{"compound": "CaMgSbI", "space_group": "R-3m, #166", "method": "HSE06+D3", "calculated E_g^dir [eV]": 2.766}